Crystal; System; Functional; Remark; Result
Si(111) with a full layer of H, one on each top Si atom; "etch step (*Si)2SiCl2 + Cl2(g) → (*Si)SiCl3 + *SiCl (Cl2 breaking the Si-Si back bond; once the site has reacted with 1 HCl), 1.15 nm² cell"; HSE06-D3(BJ)//r2SCAN+rVV10; not checked against measurements; "reactant adsorption energy before reaction (negative means binding) -0.27 eV; ΔE_rxn (separated reactants → product, most favourable site found) -1.94 eV"
hydroxylated α-cristobalite SiO2(101) with 4.9 single silanols per nm²; reaction O-H* + SiMe3Cl → O-SiMe2Cl* + CH4 (first ligand exchange), 1.63 nm² cell; ωB97M-V//r2SCAN+rVV10; not checked against measurements; "reactant adsorption energy (negative if bound) -0.55 eV; energy of reaction from isolated reactants to isolated products, at the best site identified -1.64 eV"
bare Mo(110); reaction TaCl5 → TaCl4* + Cl* (dissociative adsorption), 1.12 nm² cell; RPBE//r2SCAN+rVV10; not checked against measurements; "reactant adsorption energy (negative if bound) -2.33 eV; reaction energy ΔE, separated reactants → product, at the most favorable site found -2.82 eV"
Si0.5Ge0.5(100) 2×1 with a single H bonded to each dimer atom; etch step (*Si)2(*SiH)GeH + H2O(g) → (*Si)(*SiH)GeH(OH) + *SiH (H2O breaking the Ge-Si back bond), at a site where one Ge atom starts bonded to H at 1.54, Si at 2.40, Si at 2.41, Si at 2.44 Å, 1.22 nm² cell; r2SCAN+rVV10; "not checked against measurements; one random arrangement of the alloy"; "reactant adsorption energy before reaction (negative means binding) -0.25 eV; ΔE from the separated reactants to the product 0.64 eV"
AlN(10-10) with Al-NH2 and N-H surface groups, one on each top Al and N atom; "reaction N-AlMe2* + H → N-AlMe* + CH4 (ligand's removal by a hydrogen atom; following N-H* + AlMe3 → N-AlMe2* + CH4; the grafted Al is bonded to one N and one NH2 of the surface), 0.93 nm² cell"; HSE06-D3(BJ)//r2SCAN+rVV10; not checked against measurements; "reactant adsorption energy (negative if bound) -0.13 eV; energy of the separated products relative to the separated reactants -1.18 eV; product-complex energy relative to the separated reactants (products adsorbed, not yet desorbed) -1.35 eV; ΔE_des of the gaseous product 0.17 eV"
(111)-oriented germanium in which every top surface atom carries one H atom; etch step (*Ge)SiHF2 + H2O(g) → *GeH + SiHF2(OH)(g) (H2O breaking the last Si-Ge back bond), 1.25 nm² cell; r2SCAN+rVV10; not checked against measurements; "E_ads of the reactant (negative if bound) -0.28 eV; ΔE_rxn with reactants and products at infinite separation -0.90 eV; adsorbed product complex energy with respect to the isolated reactants -1.08 eV; E_des of the gaseous product 0.18 eV"
adsorbate-free Si(001)-2×1 with one Sb atom on the nearest crystallographically similar top site not bonded to the site; reaction SiH4(g) → SiH3* + H* (dissociative adsorption) at the two atoms of one dimer (bare Si and bare Si), 2.36 nm² cell; HSE06-D3(BJ)//r2SCAN+rVV10; not checked against measurements; "reactant adsorption energy (negative if bound) -0.48 eV; ΔE_rxn from the separated reactants to the product -2.40 eV"
ScF3(100), fivefold site; ligand transfer F* + SiCl2(CH3)2 → Cl* + SiFCl(CH3)2, which hands Cl to a top Sc atom (originally bonded to 5 F), 1.62 nm² cell; rev-vdW-DF2//r2SCAN+rVV10; not checked against measurements; "reactant adsorption energy before reaction (negative means binding) -0.80 eV; ΔE (separated reactants → separated products) -0.29 eV; final-state energy before desorption, relative to the separated reactants -0.86 eV; energy change on desorption of the gaseous product 0.57 eV"
amorphous HfO2 (6.7 F nm⁻²); etch step HBr(g) → Br (on 1 Hf) + H (on 1 O) (HBr splitting its H-Br bond, starting over Hf and O), 1.19 nm² cell; rev-vdW-DF2//r2SCAN+rVV10; "not checked against measurements; one patch of a glass that a learned potential made; the surface is metastable, as it has a lower form"; "reactant adsorption energy before reaction (negative means binding) -0.47 eV; ΔE from the separated reactants to the product -0.90 eV"
clean Si(001)-2×1, with one As atom in the nearest like top site that isn't bonded to the site; reaction SiH3CH3(g) → SiH2CH3* + H* (dissociative adsorption) at the two atoms of one dimer (bare Si and bare Si), 2.36 nm² cell; RPBE//r2SCAN+rVV10; not checked against measurements; "reactant adsorption energy (negative if bound) -0.02 eV; ΔE_rxn from the separated reactants to the product -1.72 eV"
otherwise H-covered 4H-SiC(000-1); reaction SiH2Cl2(g) → SiH2Cl* + Cl* (dissociative adsorption) at two neighbouring top atoms (bare C and bare C), 0.98 nm² cell; r2SCAN+rVV10; not checked against measurements; "reactant adsorption energy (negative if bound) -0.37 eV; ΔE_rxn from the separated reactants to the product -2.78 eV"
α-AlF3(11-20); ligand transfer F* + Si(CH3)4 → CH3* + SiF(CH3)3, which hands CH3 to a top Al atom (originally bonded to 5 F), 1.39 nm² cell; rev-vdW-DF2//r2SCAN+rVV10; not checked against measurements; "reactant adsorption energy before reaction (negative means binding) -0.51 eV; ΔE (separated reactants → separated products) 0.16 eV; final-state energy before desorption, relative to the separated reactants -0.49 eV; energy change on desorption of the gaseous product 0.66 eV"
bare Cu(110); etch step CH3Cl(g) → CH3 (on 2 Cu) + Cl (on 2 Cu) (CH3Cl breaking its C-Cl bond), 1.08 nm² cell; rev-vdW-DF2//r2SCAN+rVV10; not checked against measurements; "reactant adsorption energy before reaction (negative means binding) -0.42 eV; ΔE from the separated reactants to the product -1.71 eV"